| formula | space group | method | result |
|---|---|---|---|
| LuAlF6 (lutetium aluminum fluoride) | P21/c | DFT-r2SCAN | mass density 4.56 g cm⁻³; signed distance to the hull of all other phases (positive above) 29 meV per atom; atomisation energy per atom 5.75 eV atom⁻¹ |
| intermetallic MgGa3 | Pm-3m | DFT-r2SCAN | mass density 5.45 g cm⁻³; atomisation energy per atom 2.60 eV atom⁻¹; electronic DOS g(EF) 0.299 per eV per atom |